r2SCAN run on amorphous InGaZnO4, metal atom (of those within 4 Å) whose 1s level changes most at interstitial H (charge +1) (remark: such values missed their lab check; a learned potential made the glass; some sites aren't minima in HSE06; some sites include a lasting rearrangement of the glass) finished: absolute ⁶⁷Zn C_Q (mean of 27 sites where that metal is Zn) = 24.0 MHz, unsigned ⁶⁷Zn QCC (C_Q), min. over 27 Zn sites = 8.6 MHz, greatest magnitude of C_Q = e²qQ/h for ⁶⁷Zn among 27 sites where the species is Zn = 51.7 MHz, 1σ variation over 27 Zn sites in the unsigned ⁶⁷Zn NMR quadrupolar coupling C_Q = 9.6 MHz, magnitude of the ⁶⁷Zn quadrupole coupling constant C_Q (e²qQ/h), mean of 9 sites bonded to 5 O = 15.8 MHz
r2SCAN run on amorphous ternary oxide containing gallium and zinc in a mole ratio of 1 to 2, nearest metal to an H on metal at interstitial H (charge -1) (remark: such values missed their lab check; a learned potential made the glass; some sites include a lasting rearrangement of the glass; most sites probably have a lower form) finished: absolute ⁶⁷Zn C_Q (mean of 22 sites where that metal is Zn) = 21.2 MHz, unsigned ⁶⁷Zn QCC (C_Q), min. over 22 Zn sites = 10.5 MHz, greatest magnitude of C_Q = e²qQ/h for ⁶⁷Zn among 22 sites where the species is Zn = 36.7 MHz, 1σ variation over 22 Zn sites in the unsigned ⁶⁷Zn NMR quadrupolar coupling C_Q = 6.8 MHz, average absolute quadrupolar coupling constant C_Q of Zn-67, 19 sites bonded to 3 O and 1 H = 21.3 MHz, average absolute quadrupolar coupling constant C_Q of Zn-67, 3 sites bonded to 4 O and 1 H = 20.2 MHz
HSE06 on r2SCAN geometries run on amorphous ternary oxide containing indium and zinc in a mole ratio of 1 to 3, metal atom (of those within 4 Å) whose 1s level changes most at an O vacancy (charge +2) (remark: such values missed their lab check; a learned potential made the glass; some sites include a lasting rearrangement of the glass) finished: absolute ⁶⁷Zn C_Q (mean of 31 sites where that metal is Zn) = 42.2 MHz, unsigned ⁶⁷Zn QCC (C_Q), min. over 31 Zn sites = 15.1 MHz, greatest magnitude of C_Q = e²qQ/h for ⁶⁷Zn among 31 sites where the species is Zn = 63.8 MHz, 1σ variation over 31 Zn sites in the unsigned ⁶⁷Zn NMR quadrupolar coupling C_Q = 16.0 MHz, magnitude of the ⁶⁷Zn quadrupole coupling constant C_Q (e²qQ/h), mean of 18 sites bonded to 3 O = 54.8 MHz, magnitude of the ⁶⁷Zn quadrupole coupling constant C_Q (e²qQ/h), mean of 13 sites bonded to 4 O = 24.8 MHz